At the DFT-r2SCAN level, Mo diffusion along the Σ7 (21-30)[0001] symmetric tilt grain boundary in hcp Ru (remark: this method missed its lab check) shows a migration energy of the Mo–vacancy pair on Ru sites along [0001] of 1.54 eV and a migration energy of the Mo–vacancy pair on Ru sites along [4-510] of 2.52 eV.